DFT results

[r2SCAN with a full core hole] amorphous In-Zn oxide (In:Zn = 2:1), O atom (neighbours In at 2.07 Å (which has 5 O), In at 2.13 Å (5 O), In at 2.17 Å (5 O), In at 2.42 Å (6 O); 3.99 Å from the defect) at an O vacancy (charge +2; the missing O was bonded to 2 In and 1 Zn; nearest metals Zn at 1.5 Å, In at 2.1 Å, Zn at 2.7 Å, In at 2.9 Å and Zn at 3.1 Å) (remark: such values missed their lab check; a learned potential made the glass): defect-induced shift of the same atom's O K-edge onset = -0.45 eV, O K-edge XAS spectral centroid relative to that of the same atom in the absence of the defect = -0.24 eV
[HSE06 at r2SCAN's lattice] cubic In2O3, complex of an Al-for-In substitution and a Mo-for-In substitution (Al_In–Mo_In), charge +3, C1 symmetry, local vibrational mode: the 3rd highest of 3 found about its light atoms, mostly of atoms other than the defect's Al, in a phonon gap (remark: its lab check passed, but had no case like this; the structure may be metastable in r2SCAN; further local modes may be missing; may lie within the host's longitudinal optical band): harmonic wavenumber ν̃ = 268 cm-1